First-principles data

CsIn(SeO3)2 [#166] by r2SCAN+rVV10 => ΔE_f -1.43 eV atom⁻¹
LiInI [#139] by r2SCAN+rVV10 => ΔE_f -0.85 eV atom⁻¹
MgPd3In2 [P6/mmm] by PBEsol => ΔE_f -0.53 eV atom⁻¹
Pb2AlTaO6 [#225] by r2SCAN => ΔE_f -2.43 eV atom⁻¹